Calculated properties

| Crystal | Space group | Case | Theory | Remark | Result |
|---|---|---|---|---|---|
| O6RhSr2Ta | #87 | rhodium-on-strontium antisite defect | r2SCAN with HSE06 band edges | - | transition level above valence band (+1/0) 1.05 eV; transition level below conduction band (+1/0) 1.97 eV; transition level above valence band (0/-1) 2.28 eV; transition level below conduction band (0/-1) 0.74 eV; transition level above valence band (-1/-2) 2.65 eV; transition level below conduction band (-1/-2) 0.37 eV |
| GaN | - | complex formed by calcium replacing gallium and tin replacing gallium | r2SCAN | - | transition level above valence band (+1/0) -0.09 eV |
| Ga3AlN4 | Cm | N on Al's site | r2SCAN with HSE06 band edges | - | transition level above valence band (+2/+1) 0.52 eV; transition level below conduction band (+2/+1) 3.21 eV; transition level above valence band (+1/0) 2.00 eV; transition level below conduction band (+1/0) 1.72 eV; transition level above valence band (0/-1) 2.24 eV; transition level below conduction band (0/-1) 1.49 eV |
| SSe3Sr4 | #123 | sulfur vacancy | HSE06 | further charges may be stable | transition level above valence band (+2/+1) 1.52 eV; transition level below conduction band (+2/+1) 1.58 eV; transition level above valence band (+1/0) 2.63 eV; transition level below conduction band (+1/0) 0.47 eV |
| CdF6Pd | #148 | palladium-on-cadmium antisite defect | HSE06 | - | transition level above valence band (+2/+1) 0.34 eV; transition level below conduction band (+2/+1) 3.74 eV; transition level above valence band (+1/0) 1.48 eV; transition level below conduction band (+1/0) 2.60 eV |
| O9Sc2Se3 | #176 | native oxygen interstitial | r2SCAN with HSE06 band edges | - | transition level above valence band (0/-2) 3.77 eV; transition level below conduction band (0/-2) 1.94 eV |
| Ge2N2O | #36 | sulfur replacing nitrogen | HSE06 | - | transition level above valence band (+1/-1) 3.74 eV; transition level below conduction band (+1/-1) 0.69 eV |
| Bi2O6Sr | #162 | native oxygen interstitial | HSE06 | - | transition level above valence band (+3/+2) 0.79 eV; transition level below conduction band (+3/+2) 1.98 eV; transition level above valence band (+2/+1) 0.98 eV; transition level below conduction band (+2/+1) 1.79 eV; transition level above valence band (+1/0) 1.87 eV; transition level below conduction band (+1/0) 0.90 eV |